Computed values

baddeleyite (zirconia), complex formed by chlorine replacing oxygen and gallium replacing zirconium, charge -1, spin 1/2, on the O site with 3 Zr at a mean 2.09 Å, about C1 symmetry, nucleus: Cl with 1 Ga at 2.34 Å and 2 Zr at 2.51 to 2.54 Å, part of the defect, 2.51 Å from the atom with the most spin by r²SCAN on HSE06 geometries (remark: this charge is never the stable one) -> ³⁵Cl quadrupole coupling constant -16.5 MHz, net spin within the atom's Voronoi cell 0.010 electrons